Simulation summary

Compound, Symmetry, System, Functional, Remark, Axial ⁶³Cu hyperfine coupling b (A∥ = a + 2b) [MHz]
monoclinic HfO2, P21/c, "Ba on Hf's site next to interstitial Cu, charge +1, spin 1, about C1 symmetry, nucleus: Cu with 4 O at 1.90 to 1.93 Å and 2 Hf at 2.55 to 2.56 Å, part of the defect and with the most spin", PBEsol on HSE06 geometries, "transition-metal guests' couplings missed their lab check; the orbital term is left out, and may be large", -100